Simulation summary

[PBE] Ga3Sb2As in Imm2, neutral Sb interstitial, 30-atom cell, from the pure elements (remark: doubtful: it includes the strain energy of another functional's geometry): defect formation energy = 3.76 eV
[LDA] lead tetrafluoride in I4/mmm, 2D form, number of layers: 1: ionization potential = 10.80 eV
[PET-OMat-S (machine-learned potential)] tungsten molybdenum silicide (WMoSi4) in Cmme: softest optical mode frequency at q = 0 (negative if unstable) = 124.3 cm-1
[SevenNet-l3i5+D3(BJ) (machine-learned potential)] PbSi5C6(10-10) surface in P31m, 14.4-Å-thick slab: E_surf = 2.93 J/m2